* β-ZrF4(100), ligand transfer F* + TiCl4 → Cl* + TiFCl3, which hands Cl to a top Zr atom (originally bonded to 6 F; already with 1 Cl in place of as many F), 1.54 nm² cell: r2SCAN+rVV10 (remark: not checked against measurements) adsorption energy before reaction (negative if bound) -0.77 eV, energy change of reaction, separated reactants to products after desorption 0.28 eV, reaction energy with products still adsorbed, relative to the separated reactants -0.34 eV, desorption energy of the volatile product 0.62 eV
* titanium disilicide (TiSi₂) in Cmcm, vacancy-mediated Cr diffusion, Ti-site substitution plus Ti vacancy, a < c < b cell convention: PBEsol on r2SCAN geometries (remark: not checked against measurements) binding energy of the solute–vacancy pair (positive values mean binding) 0.16 eV
* one Fe adatom on H-terminated Ru(0001) with H in every fcc hollow: r2SCAN+rVV10 (remark: this method missed its lab check on barriers) lowest hopping diffusion barrier 0.483 eV
* freestanding (-111)-oriented monoclinic ZrO₂ (P21/c) thin film with a thickness of 6 cation layers, p(2×1), clean surfaces, 2 Y on Zr sites plus 1 O vacancy per 89 Å², dopants one cation layer below the surface: LDA on r2SCAN+rVV10 geometries (remark: the same calculation in r2SCAN+rVV10 missed its lab check; includes a move of the O vacancy to the surface) Y segregation energy relative to the slab centre (negative if favourable) -0.340 eV per Y
* amorphous In₂O₃, In atom (bonded to 6 O; 2.26 Å from the defect) at an O vacancy (charge +2; the missing O was bonded to 3 In; nearest metals In at 2.2 Å, In at 2.3 Å, In at 2.4 Å, In at 3.1 Å and In at 3.2 Å): r2SCAN (remark: such values missed their lab check, which had only other elements; a learned potential made the glass) ¹¹⁵In nuclear quadrupole coupling constant (C_Q) 190 MHz, quadrupole asymmetry parameter η 0.43
* alpha-aluminium fluoride in R-3c, interstitial Cr (Crᵢ), dopant-favourable growth limit, μ_Cr − μ_Cr(elemental) = 0 eV: r2SCAN with HSE06 band edges (remark: a lower state may be missing; not checked against measurements) formation energy in the -2 charge state with the Fermi level at the valence band maximum 26.55 eV
* gaseous ZnFBr, name: bromofluorozinc: binary-encounter-Bethe (BEB) theory on G0W0 levels//ωB97X-D3(BJ) (remark: not checked against measurements) electron kinetic energy at the ionisation cross-section peak (E_peak) 84 eV
* gallium(III) nitride (GaN), substitutional Zn on the Ga site complexed with substitutional B on the Ga site (Zn_Ga–B_Ga), ground-state structure at each charge state q: DD-r2SCAN (remark: not checked against measurements) lowest principal elastic dipole moment at charge 0 (positive sign: defect expands the lattice) -11.7 eV, median of the three elastic dipole tensor eigenvalues for the defect with charge 0 (positive when the crystal tends to expand) -7.3 eV, largest eigenvalue of the defect force-dipole tensor at charge 0 (positive when the defect expands the lattice) 0.8 eV
* clean Au(111), ordered monolayer of the phosphonic acid C7H9O3P (R-PO(OH)2 → RPO3H* + ½ H2, R = benzyl), 3.43 molecules/nm², 1 per cell: rev-vdW-DF2 (remark: this kind of calculation missed its lab check; such tilts were far too large; without the herringbone reconstruction) tail tilt angle θ from the surface normal 66 deg
* interstitial O near the interface of amorphous Al2O3 on amorphous InGa3Zn2O8, 0.2 Å into the amorphous InGa3Zn2O8 from interface 1, bonded to 1 O at charge +2, bonded to 2 Ga + 2 Zn at charge -2: HSE06 (remark: one site in one model; a metastable level; its depth differs with its charge; this method missed its lab check; includes rebonding) E − EV of amorphous InGa₃Zn₂O₈ for the vertical -1 → -2 transition 3.32 eV, relaxation energy after the vertical transition from charge -1 to -2 1.61 eV, E − EV of amorphous InGa₃Zn₂O₈ for the vertical -2 → -1 transition 0.47 eV, relaxation energy after the vertical transition from charge -2 to -1 1.24 eV, mass-weighted atomic displacement on charge capture or emission, ΔQ (-1/-2) 8.8 amu^½ Å
* 4H-SiC in P63mc, Al on Si's site next to F on C's site, 4H polytype, charge +2, on the C site with 4 Si at 1.89 Å and the Si site with 4 C at 1.89 to 1.90 Å: r2SCAN (remark: such values missed their lab check) initial-state Si 2p core-level binding-energy shift relative to the perfect crystal, averaged over 2 atoms 3.6 Å from the defect center 0.44 eV, initial-state Si 2p core-level shift ΔEB with respect to the perfect crystal for the atom at 3.8 Å from the defect centre 0.46 eV, initial-state Si 2p core-level shift ΔEB with respect to the perfect crystal for the atom at 3.9 Å from the defect centre 0.51 eV, initial-state C 1s core-level shift ΔEB with respect to the perfect crystal for the atom at 3.9 Å from the defect centre 1.02 eV, C 1s binding energy shift from the defect-free crystal in the initial-state approximation, for one atom 4.0 Å from the defect centre (lower value of 2 site types at this distance) 1.10 eV, initial-state chemical shift of the carbon 1s binding energy, referenced to the perfect lattice, for the atom with the higher value of 2 distinct kinds lying 4.0 Å from the centre of the defect 1.18 eV
* amorphous InGaZnO4 of low density (4.75 g/cm³), O atom (bonded to 1 In, 1 Ga and 1 Zn; 2.97 Å from the defect) at an O vacancy (charge +2; the missing O was bonded to 1 In, 1 Ga and 2 Zn; nearest metals Zn at 1.9 Å, Ga at 2.2 Å, In at 2.6 Å, Zn at 2.7 Å and Zn at 3.0 Å): r2SCAN (remark: not checked against measurements; a learned potential made the glass; includes a lasting rearrangement of the glass; without the cell's charged background, about 0.2 eV higher per unit of positive charge; with the core hole its sign may differ) initial-state ΔBE(O 1s) vs. the O mean in the defect-free film 0.19 eV, initial-state O 1s core-level binding energy shift relative to the same atom in the defect-free structure 0.33 eV
* amorphous gallium zinc oxide with an atomic Ga:Zn ratio of 1:1, Ga atom (bonded to 4 O at 1.81 to 1.90 Å) (the 2nd highest in coupling of 3 such), defect-free, melt-quenched sample 3: HSE06 on r2SCAN geometries (remark: such values missed their lab check; a learned potential made the glass; the sign means little, as η is near 1) ⁷¹Ga NMR quadrupolar coupling parameter C_Q 16.2 MHz
* clean p(2×2)-reconstructed Ge(100) surface with asymmetric dimers, band of the skeletal bend at Ge bonded to three Ge and N (mixed with the motion of the slab's own bonds; skeletal bend at N bonded to two C and Ge; one mode per cell) at the reacting site after the step Hf(NMe2)4 → Hf(NMe2)3* + NMe2*, cell covering 1.3 square nanometres: PBEsol (remark: another conformer than in r2SCAN+rVV10; the product may have lower forms) vibrational frequency in the harmonic approximation 289 cm⁻¹
* interstitial H near the interface of pseudomorphic Ge on Si(001), depth 7.3 Å in Ge (interface 1), bonded to 2 Ge in charge state +1 and to 1 Ge in charge state -1: HSE06 (remark: one site in one model; one charge is only metastable; a charge may be bound only by the small cell; this method missed its lab check) thermodynamic charge-state transition energy (0/-1) from the top of the germanium valence band -0.25 eV, energy from the 0/-1 defect level up to the conduction band minimum of germanium 0.69 eV, thermodynamic charge-state transition energy (0/-1) from the top of the silicon valence band 0.71 eV, energy from the 0/-1 defect level up to the conduction band minimum of silicon 0.41 eV
* monoclinic hafnia in P2₁/c, substitutional Zr on the Hf site complexed with substitutional Sr on the Hf site (Zr_Hf–Sr_Hf), charge -1, spin 1/2, about C1 symmetry, nucleus: Hf with 7 O at 2.03 to 2.28 Å, 3.89 Å from the atom with the most spin: r2SCAN on HSE06 geometries ∫(ρ↑ − ρ↓) dV over the atom's Voronoi cell 0.006 electrons
* cubic scandia, substitutional Zr on the Sc site (Zr_Sc), 6-fold O-coordinated Sc site, mean distance 2.12 Å, total magnetic moment 1 μB for q = 0 and 0 μB for q = -1: DD-r2SCAN (remark: one charge is never the lowest (negative U); such values missed their lab check) lattice relaxation energy in charge state 0, starting from the relaxed structure of charge state -1 1.08 eV, Huang-Rhys parameter for charge state 0, from the relaxed geometry of charge state -1 23, effective phonon energy ħΩ in charge state 0, along the 0/-1 configuration coordinate 41 meV, lattice relaxation energy in charge state -1, starting from the relaxed structure of charge state 0 0.97 eV, Huang-Rhys parameter for charge state -1, from the relaxed geometry of charge state 0 20, effective phonon energy ħΩ in charge state -1, along the 0/-1 configuration coordinate 40 meV
* clean Cu(100), surface Cu atom (bonded to 8 Cu, and to N of the adsorbate; 0.1 Å above the adsorbate-free surface's top heavy atom) beside reacted N2O (split into N2 (on Cu) and O (on Cu)), surface coverage 0.99 nm⁻²: r2SCAN on r2SCAN+rVV10 geometries (remark: other products may be lower) atoms-in-molecules (AIM) charge on Cu in the ground state 0.19 e, Cu Bader charge (core-hole state, incl. hole charge) 0.65 e
* amorphous gallium zinc oxide with an atomic Ga:Zn ratio of 2:1, Ga atom (with a share of the trapped electrons; neighbours O at 1.89, 1.91 and 1.94 Å; nearest metal Ga at 2.72 Å; 1.71 Å from the defect) at an O vacancy (charge 0; the missing O was bonded to 2 Ga and 1 Zn; nearest metals Ga at 1.5 Å, Ga at 1.7 Å, Zn at 2.6 Å, Zn at 3.2 Å and Ga at 3.6 Å): LAK ΔSCF on r2SCAN geometries (remark: not checked against measurements; a learned potential made the glass) gallium 2p core-level binding energy minus its mean value in the film without defects -0.01 eV
* aqueous Si(CH₂SiH₃)(OH)₂-NHSiH₃ + H₃PO₄ + H₃O⁺ reaction (Si–N cleavage, SiCN cluster model), microsolvated by 3 additional H2O, c(preassociated etchant) = 1 mol/L, associative path: B3LYP-D4/C-PCM (remark: this method missed its lab check; ωB97M-V's Si-N barriers are far below those from measured etch rates) Gibbs free energy increase at 25 °C between the two points that define the ωB97M-V barrier 31.3 kJ/mol
* amorphous In-Ga-Zn oxide (In:Ga:Zn = 3:1:2), In atom (bonded to 5 O; to 6 O without the defect; 2.43 Å from the defect) at interstitial H (charge +1; as a hydroxyl; nearest metals In at 2.4 Å, In at 2.4 Å, Ga at 2.4 Å, Zn at 2.6 Å and Zn at 3.2 Å): r2SCAN (remark: such values missed their lab check, which had only other elements; a learned potential made the glass; the sign means little, as η is near 1) ¹¹⁵In nuclear quadrupole coupling constant (C_Q) 243 MHz, quadrupole asymmetry parameter η 0.92
* a-Al₂O₃ (7.2 OH/nm²), C atom (in a molecule with no bond to the surface; bonded to H, 2 C and Ru; one of 10 alike) of intact adsorbed RuCp2, surface coverage 0.90 nm⁻²: r2SCAN ΔSCF on r2SCAN+rVV10 geometries (remark: not checked against measurements; one small patch, and a learned potential made the glass; the surface is metastable, as it has a lower form) core-level C 1s binding-energy shift (relative to C bonded to H, 2 C and Ru in gaseous RuCp2) -0.67 eV, initial-state part of the C 1s shift (relative to C bonded to H, 2 C and Ru in gaseous RuCp2) 0.16 eV, final-state (screening) part of the C 1s shift (relative to C bonded to H, 2 C and Ru in gaseous RuCp2) -0.83 eV
* HI adsorbed on an aluminum-terminated RuAl(100) slab precovered with 5.6 iodine atoms per nm², 1.07 nm² of surface per periodic cell: rev-vdW-DF2 (remark: this method missed its lab check on clean surfaces; an adsorbed state may be short-lived) adsorption energy (negative values indicate binding) -0.49 eV
* titanium mononitride (TiN) in Fm-3m, ordered Cr-for-Ti substitution (1 per 8 Ti sites), neutral Ti7CrN8 cell of symmetry Fm-3m, in tension along [100], other stresses relaxed: r2SCAN (remark: the structure may change to another form before the highest stress; the magnetic moment jumps along the path) transverse strain perpendicular to the loading direction and to [010] at 7.5% tensile strain -1.2 %, transverse strain perpendicular to the loading direction and to [010] at 10% tensile strain -1.6 %, transverse strain perpendicular to the loading direction and to [010] at 12.5% tensile strain -1.9 %, transverse strain perpendicular to the loading direction and to [010] at 15% tensile strain -2.2 %, transverse strain perpendicular to the loading direction and to [010] at 17.5% tensile strain -2.5 %, transverse strain perpendicular to the loading direction and to [010] at 20% tensile strain -2.8 %
* slab model of the tetragonal Hf₀.₅Zr₀.₅O₂ (100) surface (P42/nmc, free-standing, 8 cation layers), indexed using lattice parameters 3.6, 3.6 and 5.2 Å, alternating planes of hafnium and zirconium, uptake of 5 H₂O per 37 Å² cell on each face: PBEsol on r2SCAN+rVV10 geometries (remark: not checked against measurements; it may have no barrier to the lower form; only metastable) E_rel w.r.t. monoclinic P21/c bulk and H₂O(g) at 0 K -157.7 meV per cation
* beta-silicon nitride, N vacancy complexed with substitutional Ti on the Si site (V_N–Ti_Si), 3-fold Si-coordinated N site, mean distance 1.73 Å, total magnetic moment 1 μB for q = 0 and 0 μB for q = -1: DD-r2SCAN mass-weighted structural difference ΔQ = (Σ mi ΔR_i²)^½ between charge states 0 and -1 1.75 amu^½ Å, largest shift in atomic position between the relaxed 0 and -1 charge states 0.17 angstrom
* single C atom inserted into amorphous WN, in a single cell, at the maximum saddle of the easiest endless path, nearby N 1.81, W 2.02, W 2.06, W 2.08, W 2.14, W 2.28 Å, excluding zero-point vibrations: RPBE on rescaled r2SCAN geometries (remark: not checked against measurements; an unconverged hop may be higher; for H in metallic glasses such barriers are mostly above the measured ones; a learned potential made the glass) activation energy for permeation per atom, referenced to carbon in diamond 3.31 eV
* InP (F-43m) with Y on 6.25% of the In sites (1.2×10²¹ cm⁻³), periodic array of neutral dopants, at the undoped r2SCAN+rVV10 lattice, no spin-orbit coupling: TASK on r2SCAN geometries (remark: not checked against measurements) valence-band shift ΔEv relative to the undoped crystal, aligned at the host cores -0.123 eV, VBM spectral weight 95 %, Y contribution to the valence band maximum 3.6 %, energy shift of the bottom of the conduction band on doping, with the cores of the host atoms lined up 0.134 eV, Bloch spectral weight of the CB edge 90 %, Y-projected weight of the conduction-band edge 0.5 %
* molecular N₂ at an interstitial site in a-In-Zn-O (In:Zn atomic ratio 1:5), for EF at the CB minimum and a reservoir of N₂ gas, at the edge of a void where it settles at charge 0 as undissociated N₂, one N having zero metal coordination and its partner attached to Zn at 2.23 Å: HSE06 (remark: a learned potential made the glass; not checked against measurements; without dispersion; one site in one model; includes a lasting rearrangement of the glass) formation energy in charge state 0 1.21 eV
* zincblende zinc sulphide, substitutional Cl on the S site (Cl_S): r2SCAN with HSE06 band edges (remark: a charge may not be stable; a further charge may be stable; this method missed its lab check) maximum stable charge state 1 e, lowest stable net charge -1 e
* SiMe3(NMe2) adsorbed on a free monolayer of MoSe2, molecular adsorbate, areal density 0.66 nm⁻²: ωB97M-V//r2SCAN+rVV10 (remark: not checked against measurements) E_ads (negative for stable adsorption) -0.66 eV
* titanium diboride (TiB₂) in P6/mmm, fluorine trapped by the boron vacancy, fluorine with 3 Ti and 4 B in its coordination shell: r2SCAN (remark: rough, from a coarse k-mesh) Ω_rel 7.6 Å^3